First-principles data

Task: estimate the PW91 result for a (100) film of AgIn (about 7 Å thick (on the ordered crystal's own axes), with Sn for the outermost In).
Answer: computed energy gap 0.00 eV

Q: What does HSE06@PBE give for a (010)-oriented ordered Ge0.5Si0.5O2 surface (space group No. 65) (film thickness 6.1 Å)?
A: The computed energy gap is 4.37 eV.